DFT results

The As knock-on in AlAs (F-43m, No. 216) (bonded to 4 Al, 144-atom cell at 0 K, kicked along [0.17 -1 0.01], 48° from pointing at a bonded neighbour, on a line that passes 1.6 Å from the Al atom 4.4 Å ahead, one trajectory after a recoil of 17.2 eV) was studied in r2SCAN molecular dynamics, where its number of vacant Al sites left equals 0.00, its number of vacant As sites left equals 1, its number of atoms left out of place (interstitial, shifted or on another element's site) equals 2, its number of atoms that took a like atom's site equals 0.00 and its final distance of the struck atom from its site equals 4.9 Å.